Calculated properties

According to HSE06 on r2SCAN geometries, an In atom (bonded to 5 O; 3.11 Å from the defect) at interstitial H (charge +1; as a hydroxyl; nearest metals Zn at 2.4 Å, In at 2.6 Å, Ga at 2.7 Å, In at 3.1 Å and In at 3.1 Å) in amorphous phase of In-Ga-Zn-O with 3:1:1 cation stoichiometry (remark: such values missed their lab check, which had only other elements; a learned potential made the glass) has a quadrupole coupling C_Q of ¹¹⁵In of 298 MHz.
According to LAK on r2SCAN geometries, an In atom (bonded to 6 O; 3.39 Å from the defect) at interstitial H (charge -1; as a hydroxyl; nearest metals In at 2.5 Å, Zn at 2.6 Å, In at 2.6 Å, Ga at 2.8 Å and Zn at 2.8 Å) in amorphous InGaZnO4 (cooled at 3 K/ps) (remark: such values missed their lab check, which had only other elements; a learned potential made the glass; it may ionize in a larger cell; metals trap two of the electrons, and in HSE06 such forms are almost never as stable as charge +1; the sign means little, as η is near 1) has a quadrupole coupling C_Q of ¹¹⁵In of -150 MHz.
According to HSE06 on r2SCAN geometries, an In atom (with a share of the trapped electrons; neighbours O at 2.10, 2.10, 2.19 and 2.21 Å; nearest metal In at 2.78 Å; 2.6 Å from the defect) at an O vacancy holding one H (charge -1; as H on metal; the missing O was bonded to 3 In and 1 Zn; nearest metals Zn at 1.9 Å, In at 2.2 Å, In at 2.6 Å, In at 3.1 Å and Zn at 3.7 Å) in amorphous In-Ga-Zn oxide (In:Ga:Zn = 1:1:2) (remark: such values missed their lab check, which had only other elements; a learned potential made the glass; metals trap two of the electrons, and in HSE06 such forms are almost never as stable as charge +1; includes a lasting rearrangement of the glass) has a quadrupole coupling C_Q of ¹¹⁵In of 217 MHz and a field-gradient asymmetry η of 0.25.
At the LAK on r2SCAN geometries level, an In atom (neighbours O at 2.07, 2.07, 2.13, 2.16 and 2.42 Å; nearest metal In at 3.31 Å; 2.84 Å from the defect) at interstitial H (charge +1; as a hydroxyl; nearest metals In at 2.7 Å, In at 2.7 Å, In at 2.8 Å, In at 3.0 Å and In at 3.1 Å) in amorphous phase of In-Ga-Zn-O with 4:1:1 cation stoichiometry (remark: such values missed their lab check, which had only other elements; a learned potential made the glass; the structure isn't a minimum in HSE06; includes a lasting rearrangement of the glass) shows a quadrupole coupling C_Q of ¹¹⁵In of 203 MHz and a field-gradient asymmetry η of 0.89.